First-principles data

crystal & system & method & remark & quadrupole coupling C_Q of ¹¹⁵In [MHz] & field-gradient asymmetry η \\
\hline
amorphous InGaZnO4 & In atom (bonded to 6 O; 3.95 Å from the defect) at an O vacancy (charge +2; the missing O was bonded to 1 In, 1 Ga and 1 Zn; nearest metals In at 2.1 Å, Zn at 2.2 Å, Ga at 2.4 Å, Zn at 2.9 Å and Zn at 3.0 Å) & r²SCAN & such values missed their lab check, which had only other elements; a learned potential made the glass & 314 & 0.18 \\